First-principles data

compound  symmetry  theory  remark  formation energy per atom [eV atom⁻¹]
CsKNb2O6  Amm2, no. 38  HSE06 hybrid DFT  -  -2.53
C20H12Cl2N4O4  Cc, no. 9  PBEsol+D3  doubtful: it includes the strain energy of another functional's geometry  -0.12
Sn2Pb3Si3  Amm2, no. 38  AM05  -  0.34
La4Tl2O  I4/mmm, no. 139  DFT (PBEsol)  -  -1.07